Li₂IrIn₈ in P4/mmm, No. 123
functional: r²SCAN
mass density: 7.54 g/cm^3
formation energy with respect to competing phases: 15 meV/atom
cohesive energy Ec: 2.91 eV/atom
density of states at the Fermi level: 0.33 per eV per atom

Sr₂Bi₂O₂S₃ in C2/m, No. 12
functional: r²SCAN
mass density: 5.82 g/cm^3
formation energy with respect to competing phases: -2 meV/atom
cohesive energy Ec: 4.24 eV/atom

Co₂Al₂Si in P3̄m1, No. 164
functional: r²SCAN
mass density: 5.24 g/cm^3
formation energy with respect to competing phases: 31 meV/atom
cohesive energy Ec: 4.71 eV/atom
density of states at the Fermi level: 0.59 per eV per atom

TiNi₂ in Fd3̄m, No. 227
functional: r²SCAN
mass density: 7.47 g/cm^3
formation energy with respect to competing phases: 100 meV/atom
cohesive energy Ec: 5.01 eV/atom
density of states at the Fermi level: 1.01 per eV per atom

Dy₁₁Ni₄In₉ in Cmmm, No. 65
functional: r²SCAN
mass density: 9.07 g/cm^3
formation energy with respect to competing phases: -7 meV/atom
density of states at the Fermi level: 0.49 per eV per atom

Na₂ZnSnO₄ in Pc, No. 7
functional: r²SCAN
mass density: 4.20 g/cm^3
formation energy with respect to competing phases: 122 meV/atom
cohesive energy Ec: 4.01 eV/atom

BaHg₂O₃ in Immm, No. 71
functional: r²SCAN
mass density: 9.61 g/cm^3
formation energy with respect to competing phases: 175 meV/atom
cohesive energy Ec: 3.06 eV/atom
density of states at the Fermi level: 0.18 per eV per atom

Nd₂NiAl₄Ge₂ in I4/mmm, No. 139
functional: r²SCAN
mass density: 5.74 g/cm^3
formation energy with respect to competing phases: 18 meV/atom
density of states at the Fermi level: 0.32 per eV per atom

LaYIn6 in P4/mmm
functional: r²SCAN
mass density: 7.39 g/cm^3
formation energy with respect to competing phases: 3 meV/atom
cohesive energy Ec: 3.37 eV/atom
density of states at the Fermi level: 0.51 per eV per atom

Cu2VO3(AsO4) in Cc
functional: r2SCAN+U
mass density: 4.22 g/cm^3
formation energy with respect to competing phases: 3 meV/atom

Zr₂Hg in I4/mmm, No. 139
functional: r²SCAN
mass density: 9.46 g/cm^3
formation energy with respect to competing phases: 32 meV/atom
cohesive energy Ec: 4.14 eV/atom
density of states at the Fermi level: 0.97 per eV per atom

MoPd4 in R-3m
functional: optB86b-vdW
mass density: 11.58 g/cm^3
formation energy with respect to competing phases: 74 meV/atom
density of states at the Fermi level: 1.27 per eV per atom

V4GaC3 in P63/mmc
functional: r²SCAN
mass density: 6.22 g/cm^3
formation energy with respect to competing phases: 0 meV/atom
cohesive energy Ec: 6.15 eV/atom
density of states at the Fermi level: 0.36 per eV per atom

Ti₂Co₃Pt₃ in Pmmm, No. 47
functional: r²SCAN
mass density: 13.28 g/cm^3
formation energy with respect to competing phases: 6 meV/atom
cohesive energy Ec: 5.70 eV/atom
density of states at the Fermi level: 0.30 per eV per atom

SrTh2Te5 in P21/c
functional: r2SCAN+rVV10
mass density: 7.36 g/cm^3
formation energy with respect to competing phases: -14 meV/atom
cohesive energy Ec: 4.99 eV/atom

Mn₅Ge in Cmmm, No. 65
functional: r²SCAN
mass density: 6.52 g/cm^3
formation energy with respect to competing phases: 23 meV/atom
cohesive energy Ec: 3.42 eV/atom
density of states at the Fermi level: 0.56 per eV per atom